We ran HSE06 on a vacancy of Y in cubic Y2O3 [Ia-3] (charge 0, spin 1/2, on the Y site with 6 O at a mean 2.28 Å, about C2 symmetry, nucleus: O with 4 Y at 2.29 to 2.31 Å, 2.87 Å from the atom with the most spin, mean of 2 alike) and found that its l = 1 component of the spin population in the atom's PAW sphere is 0.015 electrons.

When the gas-phase dissociation ReO2⁺ → ReO⁺ + O is calculated with ωB97M-V//ωB97X-D3(BJ) (remark: not checked against measurements; a ground state's spin is unsure), the reaction energy for dissociation at 0 K is 5.82 eV.

We ran PBE0-D3(BJ)//ωB97X-D3(BJ) on the gas-phase ion-pair formation e⁻ + TiMeF3 → TiF3⁻ + CH3⁺ + e⁻ (remark: not checked against measurements) and found that its reaction threshold energy from thermochemistry at 0 K is 11.51 eV.

When polar o-HfO2 (Pca2_1) with a cation sublattice that is 6.25% W and 3.12% vacant, the vacancies compensating the W (zero pressure, one Hf29W2O64 SQS) is calculated with PBEsol (remark: not checked against measurements), the cell length a is 5.231 Å, the b-axis length is 4.999 Å and the unit-cell edge c is 5.031 Å.

We ran transition-state theory with Eckart tunneling on ωB97M-V//ωB97X-D3(BJ) on the gas-phase reaction Hf(CH3)2Cp2 + SiF(OH)(OSiH3)2 → Hf(OSiF(OSiH3)2)(CH3)2Cp + CpH (second reactant: a molecular model of a silanol beside a fluoride; surface modeled: silica) (remark: not checked against measurements; part of the path wasn't followed, so the barrier may be higher) and found that its common logarithm of the high-pressure limiting rate coefficient in cm³ molecule⁻¹ s⁻¹ at 100 °C is -25.1, its common logarithm of the high-pressure limiting rate coefficient in cm³ molecule⁻¹ s⁻¹ at 200 °C is -23.5, its common logarithm of the high-pressure limiting rate coefficient in cm³ molecule⁻¹ s⁻¹ at 300 °C is -22.4 and its common logarithm of the high-pressure limiting rate coefficient in cm³ molecule⁻¹ s⁻¹ at 400 °C is -21.6.

We ran DLPNO-CCSD(T)/CBS//B3LYP-D4 plus ωB97M-V/SMD solvation on the aqueous cleavage of the Si-Si bond of SiH2(SiH3)-SiH3 (a cluster model of silicon) by water (3 further explicit waters, in pure water, direct path with no adduct) (remark: this method missed its lab check; the change with temperature is unreliable) and found that its per-bond log10 TST rate (rate in s⁻¹) in water alone at T = 80 °C is -10.7 and its per-bond log10 TST rate (rate in s⁻¹) in water alone at T = 160 °C is -7.7.

We ran r2SCAN on an In atom (bonded to 5 O; 3.08 Å from the defect) at interstitial H (charge -1; as H on metal; nearest metals In at 1.9 Å, In at 1.9 Å, Zn at 2.8 Å, Zn at 2.9 Å and In at 3.1 Å) in amorphous In-Zn oxide (In:Zn = 5:1) (remark: not checked against measurements; a learned potential made the glass; usually not the lowest form at this charge; includes a lasting rearrangement of the glass; without the cell's charged background, about 0.2 eV higher per unit of positive charge; with the core hole its sign may differ) and found that its initial-state indium 1s core-electron binding energy minus its mean value in the film without defects is -0.14 eV and its In 1s binding energy shift in the initial-state approximation, relative to the same atom without the defect is -0.03 eV.

We ran rev-vdW-DF2 on the reaction Ta((CH3)3CN)(N(CH3)2)3(NH3)* → Ta((CH3)3CN)(N(CH3)2)3* + NH3* on N-terminated ε-TaN(10-11) (remark: this method missed its lab check) and found that its forward barrier Ea,fwd, referenced to the adsorbed reactant is 0.32 eV.

When In-alloyed Ir(111), with a top-layer In fraction of 0.25 is calculated with PBEsol (remark: the added element's arrangement is assumed), the vacuum work function is 4.9 eV.

We ran transition-state theory on ωB97M-V//r2SCAN+rVV10 with a CCSD(T) cluster correction on the reaction H* + H* → H2(g) (recombinative desorption) at the two atoms of one dimer (Si-H and Ge-H) on H-covered Si0.75Ge0.25(001) 2×1 surface, epitaxially strained by −1.0% to match Si (periodic surface cell, 2.36 nm²) (remark: r2SCAN+rVV10 missed its lab check on barriers; a higher saddle may lie on the way; one random arrangement of the alloy; other bonds change too; the surface rearranged as it relaxed) and found that its common logarithm of the reaction rate constant over the barrier (s⁻¹) at T = 400 °C is -5.0, its common logarithm of the reaction rate constant over the barrier (s⁻¹) at T = 600 °C is -0.7, its common logarithm of the reaction rate constant over the barrier (s⁻¹) at T = 800 °C is 1.9 and its common logarithm of the reaction rate constant over the barrier (s⁻¹) at T = 1000 °C is 3.8.

When polar o-Hf0.5Zr0.5O2 with 6.25% of the cations replaced by Y and 1.56% of the O sites left vacant as compensation ((111) layer biaxially strained by -1%, one Hf15Zr15Y2O63 quasirandom cell, no configurational averaging) is calculated with r2SCAN+rVV10, the ⟨Z*⟩ of Y is 3.98 e, the ⟨Z*⟩ of Hf is 5.21 e, the ⟨Z*⟩ of Zr is 5.29 e and the ⟨Z*⟩ of O is -2.63 e.

When tetrakis(dimethylamido)hafnium adsorbed on a full inhibitor layer of acetylacetone (enol) (bound by Hacac → C5H7O2* + ½ H2; 2.5 per nm²), less one molecule per cell, on bare Ru(0001) (1.57 nm² cell) is calculated with r2SCAN+rVV10, the closest H···Ru contact, H of the molecule to Ru of the surface is 2.04 Å, the elevation of the precursor's Hf above the highest non-hydrogen atom of the undisturbed layer is 2.6 Å and the Bader net charge of the adsorbate is 0.11 e.

We ran PBEsol on atomic fluorine adsorbed on the (100) surface of Cu [Fm-3m] (surface: vicinal (9 -1 1) (no reconstruction), step-edge direction: [011], terrace width: 11.4 Å, coverage: 1 F per 7.6 Å of step, adsorption site: step, coordination: 1 step-edge Cu) (remark: not checked against measurements; on a coarse k-mesh; may be a saddle) and found that its relative energy ΔE with respect to the preferred site at the step is 0.58 eV.

When an O atom (bonded to 2 Ga and 1 Zn; 3.86 Å from the defect) at an O vacancy holding one H (charge -1; as H on metal; the missing O was bonded to 1 In and 2 Ga; nearest metals Ga at 1.5 Å, Ga at 1.7 Å, In at 2.7 Å, Zn at 3.1 Å and In at 3.5 Å) in non-crystalline In–Ga–Zn oxide with [In]:[Ga]:[Zn] = 1:3:2 is calculated with LAK on r2SCAN geometries (remark: such values missed their lab check; a learned potential made the glass; metals trap two of the electrons, and in HSE06 such forms are almost never as stable as charge +1), the ¹⁷O C_Q is 4.70 MHz.

When a Zn atom (bonded to 6 O at 1.87 to 2.37 Å) in a-InGaZnO4 at a low density of 5.53 g/cm³ (non-defective cell, melt-quench realization 5) is calculated with LAK on r2SCAN geometries (remark: such values missed their lab check; a learned potential made the glass), the electric quadrupole interaction constant C_Q(⁶⁷Zn) is -38.1 MHz.

When a vacancy of In in zinc-blende InP [F-43m] (charge 0, spin 1/2, about Cs symmetry, nucleus: P with 4 In at 2.54 to 2.62 Å, 6.15 Å from the atom with the most spin, mean of 2 alike) is calculated with PBEsol on HSE06 geometries (remark: a lower, rearranged state exists; the state is in doubt; the isotropic part lacks core polarization; in a test radical the isotropic part was over 25% off the all-electron value), the isotropic ³¹P hyperfine coupling constant is 146 MHz and the axial hyperfine parameter b of phosphorus-31 (with A∥ = a + 2b) is 7.01 MHz.

We ran PBE0-D3(BJ) on the gas-phase reaction MoCl(OH)4 → Mo(OH)4 + Cl and found that its reactant Mo-Cl distance to the leaving group is 2.413 Å, its total Wiberg-Mayer bond order to the leaving ligand is 0.58, its relaxed stretching force constant of the bond being broken is 131 N/m, its sum of Bader atomic charges over the leaving ligand in the reactant is -0.67 e and its electronic dissociation energy to frozen fragments is 390 kJ/mol.

When the metal atom (of those within 4 Å) whose 1s level changes most at an O vacancy (charge +2) in amorphous ternary oxide containing indium and zinc in a mole ratio of 1 to 5 is calculated with HSE06 ΔSCF on r2SCAN geometries (remark: not checked against measurements; a learned potential made the glass; some sites include a lasting rearrangement of the glass), the 1σ spread of the Zn 2p core-level binding-energy shift over 7 sites where that atom is Zn is 0.43 eV.

When a 5-layer stack of MoS2 in AbA CaC AcA CaC AcA stacking (sites lettered from the bottom, anions in capitals) is calculated with rev-vdW-DF2 with spin-orbit coupling (remark: not checked against measurements), the valence band maximum at the Γ point with respect to the top-surface vacuum level is -5.540 eV, the proportion of the valence-band-edge state localised in layer 1 from the bottom is 11 %, the proportion of the valence-band-edge state localised in layer 2 from the bottom is 32 %, the proportion of the valence-band-edge state localised in layer 3 from the bottom is 34 %, the proportion of the valence-band-edge state localised in layer 4 from the bottom is 19 % and the proportion of the valence-band-edge state localised in layer 5 from the bottom is 4 %.

We ran r2SCAN on an O atom (bonded to 1 In and 2 Zn at 1.87 to 2.08 Å) in amorphous ternary oxide containing indium and zinc in a mole ratio of 1 to 3 (non-defective cell, melt-quench realization 4) (remark: such values missed their lab check; a learned potential made the glass) and found that its ¹⁷O C_Q is 3.68 MHz and its electric-field-gradient (EFG) asymmetry η is 0.57.

We ran r2SCAN+rVV10 on tetragonal (P42/nmc) Hf0.5Zr0.5O2 with La on 6.25% of the cation sites and compensating vacancies on 1.56% of the O sites (clamped to the polar phase's (111) plane at -1% biaxial strain, in its own lowest orientation, one quasi-random Hf15Zr15La2O63 cell) (remark: the tetragonal cell is distorted, and is tetragonal only on average) and found that its ⟨Z*⟩ of La is 4.28 e, its ⟨Z*⟩ of Hf is 5.26 e, its ⟨Z*⟩ of Zr is 5.34 e and its ⟨Z*⟩ of O is -2.66 e.

We ran DD-PBE0 on HSE06 geometries on the molybdenum interstitial in monoclinic HfO2 [P21/c] (charge -1, spin 1/2, about C1 symmetry, nucleus: Hf with 7 O at 2.03 to 2.26 Å, 3.59 Å from the atom with the most spin) (remark: hardly checked against measurements for such a metal; the isotropic part lacks core polarization) and found that its ¹⁷⁷Hf Fermi contact hyperfine interaction is 6.64 MHz and its dipolar ¹⁷⁷Hf hyperfine coupling constant T (A∥ = a_iso + 2T) is 0.60 MHz.

When the gas-phase reaction SnF4(NMe3) → SnF4 + NMe3 is calculated with CCSD(T)//PBE0-D3(BJ) (remark: not checked against measurements), the BDE at 298 K is 145.7 kJ/mol.

We ran LAK on r2SCAN geometries on an In atom (bonded to 6 O; to 5 O without the defect; 2.76 Å from the defect) at interstitial H (charge +1; as a hydroxyl; nearest metals Zn at 2.2 Å, Zn at 2.3 Å, In at 2.7 Å, In at 2.7 Å and In at 2.8 Å) in non-crystalline In–Ga–Zn oxide with [In]:[Ga]:[Zn] = 4:1:1 (remark: such values missed their lab check, which had only other elements; a learned potential made the glass; includes a lasting rearrangement of the glass) and found that its indium-115 quadrupolar coupling C_Q is 315 MHz.